Calculated properties

- hydroxylated α-Al2O3(0001), with 15.3 bridging OH per nm², band of the O-H stretch of hydrogen-bonded OH bonded to two Al (2 modes per cell) at the reacting site before the step O-H* + HfBr4 → O-HfBr3* + HBr, 1.4 nm² cell: DFT (PBEsol) mean length of the bonds involved in the stretch 0.989 Å
- aqueous equilibrium [Ce(H2O)8]³⁺ + C8H4O4²⁻ ⇌ [Ce(C8H4O4)(H2O)8]⁺, ligand, in any protonation state: phthalate: LC-ωPBE-D3(BJ)/SMD//B3LYP-D4 with no outer waters (remark: the same calculation in ωB97M-V/SMD missed its lab check; the method's mean absolute error on like measurements is 10.4 log units) common logarithm of the equilibrium binding constant at 25 °C 10.4
- 4H-silicon carbide, nearest-neighbor Al_Si–Si_C pair, charge-state-specific ground-state geometry: DFT (r2SCAN) (remark: the pair may not be bound; not checked against measurements) acceptor level (0/−) above Ev 1.11 eV, shift per unit pressure of the (0/-1) defect level measured from the valence band edge, ET − EV 10 meV/GPa, pressure coefficient of EC − ε(0/-1) -7 meV/GPa
- amorphous InGaZnO4 surface model (OH coverage = 6.9 nm⁻²), band of the O-H stretch of hydrogen-bonded OH bonded to Ga (one mode per cell) at the reacting site after the step O-H* + O-AlMe2* → (O)2AlMe* + CH4 (earlier: AlMe3 monomer binds at O-H and loses Me as CH4), in-plane cell area of 1.2 nm²: r2SCAN+rVV10 (remark: not checked against measurements; one small patch, and a learned potential made the glass; noisy force constants; the product may have lower forms) infrared intensity I⊥ (per cell, field perpendicular to the surface plane) 0.3 km/mol
- amorphous In-Zn mixed oxide with a molar In-to-Zn ratio of 2:1, Zn atom (bonded to 5 O; 3.78 Å from the defect) at interstitial H (charge +1; as a hydroxyl; nearest metals Zn at 2.3 Å, Zn at 2.4 Å, In at 2.7 Å, Zn at 2.9 Å and In at 2.9 Å): DFT (r2SCAN) (remark: such values missed their lab check; a learned potential made the glass) ⁶⁷Zn C_Q -18.5 MHz, asymmetry parameter η of the electric field gradient tensor 0.80
- amorphous In-Zn oxide (In:Zn = 5:1), Zn atom (bonded to 4 O; 2.46 Å from the defect) at interstitial H (charge -1; as H on metal; nearest metals Zn at 1.7 Å, In at 2.0 Å, Zn at 2.5 Å, Zn at 3.2 Å and In at 3.3 Å): HSE06 on r2SCAN geometries (remark: such values missed their lab check; a learned potential made the glass; usually not the lowest form at this charge) ⁶⁷Zn C_Q -18.7 MHz
- the reaction CuO(cod)* → CuO* + cod* on Cu(111), cod: 1,5-cyclooctadiene: harmonic transition-state theory on RPBE//rev-vdW-DF2 (remark: the saddle has no imaginary mode on a rigid slab) log10 of the forward rate constant in s⁻¹ at 200 °C 1.2, log10 of the forward rate constant in s⁻¹ at 300 °C 3.3, log10 of the forward rate constant in s⁻¹ at 400 °C 4.8, log10 of the reverse rate coefficient in s⁻¹ per surface site at 300 °C, for unit coverages of the reacting species 11.8
- bare CoSi2(111), ending in a Si-Co-Si trilayer, Sn atom (bonded to 2 Cl, and to Si of the surface) of intact adsorbed SnCl4, coverage 0.91 per nm²: PBEsol ΔSCF on r2SCAN+rVV10 geometries (remark: its lab check passed, but had no case like this; partly dissociated, with a bond stretched by over 18%; its calibration, in a metal, may not carry over; at best metastable, as a reacted form is lower) Sn 3d5/2 binding energy (referenced to the Fermi level, calibrated to one measured line) 486.05 eV
- gaseous ZnH(NEtMe), name: (ethylmethylamido)hydridozinc: G0W0@ωB97X-D3(BJ)//ωB97X-D3(BJ) (remark: not checked against measurements) ionisation energy of occupied level 14, counted from the highest, degenerate levels grouped 21.3 eV, ionisation energy of occupied level 15, counted from the highest, degenerate levels grouped 24.0 eV, ionisation energy of occupied level 16, counted from the highest, degenerate levels grouped 27.1 eV
- Ru_6 supported on α-cristobalite SiO2(101) at a surface NH2 coverage of 4.9 nm⁻², lowest total energy among the structures sampled, no cluster-surface reaction: rev-vdW-DF2 (remark: the same calculation in r2SCAN+rVV10 missed its lab check; may include a change of the surface itself; rests on an intact structure that is metastable against reacting with the surface; the surface is metastable, as it has a lower form) binding energy relative to separate adsorbed clusters of 4 and 2 atoms (positive if bound) 4.78 eV
- the reaction AlClF* → AlF* + Cl* on Al/Ru-terminated RuAl(110): rev-vdW-DF2 transition-state Al–Cl bond length for the bond being broken 2.61 Å, transition-state imaginary-mode wavenumber with immobile slab atoms, sign dropped 70 cm-1, net QTAIM charge on the adsorbate in the transition state 0.33 e, zero-point energy correction to the forward activation energy -0.01 eV
- Ti3SiC2 (titanium silicon carbide) [P6_3/mmc], one added atom of tin, Si-site kick-out, with the displaced Si kept in the cell: DFT (r2SCAN) Bader charge on Sn -0.72 e, Sn site moment, m(Sn) 0 Bohr magnetons, relaxation volume 16.9 Å^3, nearest Sn–Ti separation 2.76 Å, nearest Sn–Si separation 3.05 Å